Calculated properties

- BaGa2SiN4 (I-42m): TASK hole mass (harmonic mean over directions) 0.877 m_e
- Co4S3OCl4 (P3m1): DFT-LDA hole mass (harmonic mean over directions) 2.457 m_e
- CdZn3Se3Te (Cm): rev-vdW-DF2 (remark: doubtful: the gap is so narrow that the bands may be inverted) hole mass (harmonic mean over directions) 0.146 m_e
- Ag2Al2Se2TeS (P1): DFT (PBEsol) hole mass (harmonic mean over directions) 0.367 m_e, shear modulus (Hill average) 16.82 GPa, Young's modulus (Hill average) 44.74 GPa, highest zone-centre vibration of the computed cell 401.0 cm⁻¹, energy of mixing from AgAlSeTe and AgAlSeS in the Cc structure 10.03 meV/atom, Poisson's ratio (Hill average) 0.330
- gallium niobate (P2/c): mBJ (remark: doubtful) hole mass (harmonic mean over directions) 2.610 m_e
- Pb6CdSTe6 (R3m): DFT-LDA hole mass (harmonic mean over directions) 0.184 m_e
- ordered Ba0.8Ca0.2Te (R-3m): optB88-vdW hole mass (harmonic mean over directions) 0.336 m_e, shear modulus (Hill average) 20.35 GPa, Young's modulus (Hill average) 51.02 GPa, elastic constant C11 59.04 GPa, elastic constant C12 18.46 GPa
- ZrSiC2 (P3m1): DFT (PBEsol) (remark: doubtful) hole mass (harmonic mean over directions) 0.355 m_e
- Be2Zn3CdSe2S2Te2 (P1): AK13 (remark: doubtful) hole mass (harmonic mean over directions) 0.620 m_e
- InSbS3 (Pmn2_1): r2SCAN+rVV10 (remark: doubtful) hole mass (harmonic mean over directions) 1.442 m_e
- Sr6GeO8 (Fm-3m): vdW-DF hole mass (harmonic mean over directions) 1.317 m_e
- CuC4N3 (Ima2): GAM (remark: doubtful) hole mass (harmonic mean over directions) 1.648 m_e
- Li2Tl2STe3 (C2): DFT (r2SCAN) hole mass (harmonic mean over directions) 0.295 m_e
- In2SiGeS6 (Cm): SG4 (remark: doubtful) hole mass (harmonic mean over directions) 0.664 m_e
- Na3Tl2Br5 (C2/m): DFT (r2SCAN) hole mass (harmonic mean over directions) 1.002 m_e
- Rb2MgCdAs2 (P-4m2): DFT-LDA hole mass (harmonic mean over directions) 0.432 m_e, shear modulus (Hill average) 14.48 GPa, Young's modulus (Hill average) 37.12 GPa, elastic constant C11 71.30 GPa, elastic constant C12 10.30 GPa
- HgHCl (P1): rVV10 hole mass (harmonic mean over directions) 1.641 m_e
- Ca3AsBrCl2 (P4/mmm): DFT (PBEsol) hole mass (harmonic mean over directions) 0.364 m_e, shear modulus (Hill average) 26.15 GPa, Young's modulus (Hill average) 64.41 GPa, elastic constant C11 93.64 GPa, elastic constant C12 11.27 GPa
- Tl2LiYI6 (Fm-3m): LDA (VWN) (remark: doubtful) hole mass (harmonic mean over directions) 0.926 m_e
- ScAgS2 (P3m1): DFT (PBEsol) hole mass (harmonic mean over directions) 0.436 m_e, shear modulus (Hill average) 21.65 GPa, Young's modulus (Hill average) 59.57 GPa, elastic constant C11 114.9 GPa, elastic constant C12 53.74 GPa
- Mg3HgZn2Te6 (P3m1): DFT-LDA hole mass (harmonic mean over directions) 0.221 m_e
- magnesium chromate (I4_1/amd): mBEEF hole mass (harmonic mean over directions) 3.498 m_e
- Sr2CdC3N6 (C2/m): DFT (PBEsol) hole mass (harmonic mean over directions) 1.224 m_e, shear modulus (Hill average) 16.61 GPa, Young's modulus (Hill average) 46.25 GPa, highest zone-centre vibration of the computed cell 2052 cm⁻¹, energy of mixing from CdCN2 and SrCN2 in the R-3m structure 9.690 meV/atom, Poisson's ratio (Hill average) 0.393
- ordered K0.4Na0.6H (C2/m): DFT (r2SCAN) hole mass (harmonic mean over directions) 2.214 m_e
- SnC2N2O2 (P-1): MGGAC hole mass (harmonic mean over directions) 1.173 m_e
- CsKNa2Te2 (P4mm): MGGAC (remark: doubtful) hole mass (harmonic mean over directions) 1.170 m_e
- aluminum arsenate (Cmmm): DFT-LDA hole mass (harmonic mean over directions) 1.240 m_e
- Li2PbGeSe4 (I-42m): rev-vdW-DF2 hole mass (harmonic mean over directions) 0.542 m_e, shear modulus (Hill average) 16.48 GPa, Young's modulus (Hill average) 43.02 GPa, elastic constant C11 66.69 GPa, elastic constant C12 25.83 GPa
- FrTl2NbS4 (I-42m): TASK hole mass (harmonic mean over directions) 0.792 m_e
- Ag2InGaF6 (C2/m): r2SCAN+SOC hole mass (harmonic mean over directions) 1.197 m_e
- Na2ZnSiS2Se2 (Fmm2): hybrid DFT (HSE06) (remark: doubtful) hole mass (harmonic mean over directions) 0.861 m_e
- BiSnSbTe4 (R3m): rev-vdW-DF2 (remark: doubtful: the gap is so narrow that the bands may be inverted) hole mass (harmonic mean over directions) 0.062 m_e